{"formula": "Li2W2O7 (lithium ditungstate)", "sg": "P-1, no. 2", "case": "p-type conduction", "xc": "r²SCAN + SOC", "remark": "The holes are so heavy that they may hop rather than move in bands, which the calculation assumes", "absolute Seebeck coefficient S(T = 900 K) at doping level N = 1e+18 cm⁻³ [μV/K]": 843, "absolute Seebeck coefficient S(T = 900 K) at doping level N = 1e+19 cm⁻³ [μV/K]": 644, "absolute Seebeck coefficient S(T = 900 K) at doping level N = 1e+20 cm⁻³ [μV/K]": 446, "absolute Seebeck coefficient S(T = 900 K) at doping level N = 1e+21 cm⁻³ [μV/K]": 248}
{"formula": "Sr2CaAl2As4", "sg": "C2/m, no. 12", "case": "n-type carriers", "xc": "HSE06 + SOC", "absolute Seebeck coefficient S(T = 900 K) at doping level N = 1e+18 cm⁻³ [μV/K]": -417, "absolute Seebeck coefficient S(T = 900 K) at doping level N = 1e+19 cm⁻³ [μV/K]": -365, "absolute Seebeck coefficient S(T = 900 K) at doping level N = 1e+20 cm⁻³ [μV/K]": -189, "absolute Seebeck coefficient S(T = 900 K) at doping level N = 1e+21 cm⁻³ [μV/K]": -73}